At the r2SCAN+rVV10 level, Sn substituting for Sb in Al2PSb (space group I-42d) (1 in 16) shows a substitution energy of 1.7 eV.